Compound & Case & Theory & Remark & Shortest bond length Ge-Ge [Å] & Longest bond length Ge-Ge [Å] & Bond length Ge-F (to the adsorbate) [Å] \\
\hline
adsorbate-free Ge(100) with buckled Ge-Ge dimers in a p(2×2) arrangement & surface Ge atom (bonded to 3 Ge, and to F of the adsorbate; 0.6 Å below the adsorbate-free surface's top heavy atom) beside reacted XeF2 (split into Xe (with no bond to the surface) and 2 × F (on Ge)), θ = 0.78 nm⁻² & r²SCAN+rVV10 & other products may be lower & 2.45 & 2.52 & 1.76 \\